DFT results

With PBEsol, we obtain for the (10-10) surface of Be3N2 (P63/mmc) (9.8 Å film) an electron affinity of 2.22 eV.
With MACE-MPA-0 (machine-learned potential), we obtain for Ba3O2Sn2Sr3 (R-3m) a K_0 of 45 GPa.
Calculations on Sc6Ru5Ge (Immm) with SevenNet-0 (machine-learned potential) yield a K_0 of 140 GPa.
With HSE06, we obtain for the Ti_{Ta}× defect in Ir2TaTi5 (P-4m2) (32-atom supercell) a density of states within about 0.4 eV of the Fermi energy of 0.799 states/eV per atom.